| Formula | Symmetry | System | observed | Functional | Remark | Surface energy γ [J m⁻²] |
|---|---|---|---|---|---|---|
| Rh2Cu5 | C2/c | (100) surface, 11.4 Å film | - | HSE | doubtful: it includes the strain energy of another functional's geometry | 1.58 |
| GaZnBa | P63/mmc, no. 194 | (11-20)-oriented surface, 10.9 Å film | - | r2SCAN+SOC | - | 0.71 |
| Al2Fe2La2C | C2/m, no. 12 | (010)-oriented surface, 8.4 Å film | - | HISS+SOC | doubtful: it includes the strain energy of another functional's geometry | 1.65 |
| PdTa8 | I4/mmm, no. 139 | (100)-oriented surface, 19.3 Å film | - | EAM (force field) | - | 2.54 |
| TmAgSe2 | P212121 | (001) surface, 6.8 Å film | - | GGA-PBEsol | - | 0.50 |
| Co2N | Pnnm, no. 58 | (100)-oriented surface, 10.6 Å film | - | LDA | doubtful: it includes the strain energy of another functional's geometry | 2.71 |
| K2NaTiOF5 | I4mm | (100) surface, 5.9 Å film | - | HSE12s | doubtful: it includes the strain energy of another functional's geometry | 0.39 |
| ZnHg2CdS4 | P3m1, no. 156 | (11-20)-oriented surface, 6.1 Å film | - | GGA-PBEsol | - | 0.32 |
| Zr3As2 | Pnma, no. 62 | (001)-oriented surface, 10.1 Å film | - | r2SCAN+D3(BJ)-ATM | - | 2.07 |
| Ta3Zr2Ge4 | P21/c, no. 14 | (010)-oriented surface, 10.4 Å film | - | GGA-PBEsol | - | 2.35 |
| BaInAs | Pnma | (001) surface, 9.5 Å film | - | r2SCAN+SOC | - | 0.52 |
| Ru2TiGe | Fm-3m, no. 225 | (110)-oriented surface, 4.3 Å film | - | r2SCAN+SOC | - | 2.29 |
| In3NAsSb | Cm | (010) surface, 4.1 Å film | - | HSE | doubtful: it includes the strain energy of another functional's geometry | 0.33 |
| V | Pm-3n | (001) surface, 8.9 Å film | V (bcc, Im-3m): mean surface energy 2.5 J/m² | CHGNet 0.3.0 (machine-learned potential) | - | 2.20 |
| Co5Fe | P4/mmm, no. 123 | (110)-oriented surface, 6.9 Å film | - | HSE | doubtful: it includes the strain energy of another functional's geometry | 1.80 |
| Ca3BaGe2 | Pmc21, no. 26 | (110)-oriented surface, 4.3 Å film | - | optPBE-vdW | doubtful: it includes the strain energy of another functional's geometry | 0.69 |
| Ru4Rh3 | P63/m | (0001) surface, 8.5 Å film | - | HSE | doubtful: it includes the strain energy of another functional's geometry | 2.67 |
| NiCaCN | P4/nmm, no. 129 | (100)-oriented surface, 8.6 Å film | - | r2SCAN+rVV10 | - | 1.76 |
| Al3In2N5 | C2, no. 5 | (100)-oriented surface, 7.3 Å film | - | HSE | - | 2.74 |
| Sn2Au | C2/c, no. 15 | (001)-oriented surface, 6.4 Å film | - | HISS | doubtful: it includes the strain energy of another functional's geometry | 0.58 |
| Pd5Fe3 | P4/mmm, no. 123 | (110)-oriented surface, 3.8 Å film | - | r²SCAN | doubtful: it includes the strain energy of another functional's geometry | 1.84 |
| SrAuAs | P63/mmc | (11-20) surface, 8.9 Å film | - | LDA | doubtful: it includes the strain energy of another functional's geometry | 1.05 |
| Mg2TiAu3 | P4/mmm | (110) surface, 8.9 Å film | - | PET-OMat-S (machine-learned potential) | - | 0.98 |
| Al2Ag2Co | R3m, no. 160 | (11-20)-oriented surface, 4.2 Å film | - | EAM (force field) | - | 1.29 |